{"compound": "low-density a-InGaZnO4 (ρ = 5.24 g/cm³)", "system": "Ga atom (bonded to 4 O; 3.53 Å from the defect) at an O vacancy holding one H (charge -1; as H on metal; the missing O was bonded to 2 In and 2 Zn; nearest metals In at 1.5 Å, In at 2.1 Å, Zn at 2.5 Å, Zn at 2.6 Å and Ga at 3.9 Å)", "method": "r2SCAN", "remark": "such values missed their lab check; a learned potential made the glass; metals trap two of the electrons, and in HSE06 such forms are almost never as stable as charge +1", "⁷¹Ga quadrupole coupling C_Q (eQV_zz/h) [MHz]": 17.0, "asymmetry ηQ of the quadrupole coupling tensor": 0.31}